First-principles data

1L tin disulfide in contact with zirconium nitride (100)
functional: r²SCAN+rVV10
remark: the sheet didn't stay whole
Wad (unrelaxed): 2.54 J m⁻²
interface distance d: 2.58 Å
work function Φ of the contact: 2.16 eV
vacuum level shift on adding the 2D layer: 2.90 eV

1L indium monoselenide in contact with molybdenum(110)
functional: r²SCAN+rVV10
remark: the sheet didn't stay whole
Wad (unrelaxed): 4.39 J m⁻²
interface distance d: 1.96 Å
work function Φ of the contact: 4.70 eV
vacuum level shift on adding the 2D layer: 0.583 eV

monolayer SnSe2 on Pt(100)
functional: r²SCAN+rVV10
remark: the sheet didn't stay whole
Wad (unrelaxed): 3.46 J m⁻²
interface distance d: 1.86 Å
work function Φ of the contact: 5.82 eV
vacuum level shift on adding the 2D layer: -0.583 eV

monolayer Sb2Te3 on CoSi2(110)
functional: r²SCAN+rVV10
remark: the sheet didn't stay whole
Wad (unrelaxed): 0.959 J m⁻²
interface distance d: 2.47 Å
work function Φ of the contact: 5.01 eV
vacuum level shift on adding the 2D layer: -0.478 eV

1L WSSe (S side down) in contact with graphite
functional: r²SCAN+rVV10
Wad (unrelaxed): 0.329 J m⁻²
interface distance d: 3.44 Å
work function Φ of the contact: 4.31 eV
vacuum level shift on adding the 2D layer: -0.511 eV

1L lead iodide in contact with cobalt disilicide (111)
functional: r²SCAN+rVV10
Wad (unrelaxed): 0.246 J m⁻²
interface distance d: 3.38 Å
work function Φ of the contact: 5.21 eV
vacuum level shift on adding the 2D layer: -0.355 eV

1L antimonene in contact with ruthenium dioxide (110)
functional: r²SCAN+rVV10
remark: the sheet didn't stay whole
Wad (unrelaxed): 1.82 J m⁻²
interface distance d: 1.58 Å
work function Φ of the contact: 5.48 eV
vacuum level shift on adding the 2D layer: -0.929 eV

monolayer WSi2N4 on Al(100)
functional: r²SCAN+rVV10
Wad (unrelaxed): 0.292 J m⁻²
interface distance d: 3.65 Å
work function Φ of the contact: 4.37 eV
vacuum level shift on adding the 2D layer: -0.263 eV

monolayer PtS2 on AuAl2(111)
functional: r²SCAN+rVV10
remark: the sheet didn't stay whole
Wad (unrelaxed): 1.11 J m⁻²
interface distance d: 2.19 Å
work function Φ of the contact: 4.52 eV
vacuum level shift on adding the 2D layer: 0.684 eV

1L platinum diselenide in contact with zirconium ditelluride
functional: r²SCAN+rVV10
Wad (unrelaxed): 0.256 J m⁻²
interface distance d: 3.48 Å
work function Φ of the contact: 5.04 eV
vacuum level shift on adding the 2D layer: -0.000353 eV

1L titanium trisulfide in contact with nickel ditelluride
functional: r²SCAN+rVV10
Wad (unrelaxed): 0.366 J m⁻²
interface distance d: 3.22 Å
work function Φ of the contact: 4.65 eV
vacuum level shift on adding the 2D layer: 0.376 eV

1L tungsten diselenide in contact with lead(100)
functional: r²SCAN+rVV10
Wad (unrelaxed): 0.346 J m⁻²
interface distance d: 3.43 Å
work function Φ of the contact: 3.98 eV
vacuum level shift on adding the 2D layer: 0.168 eV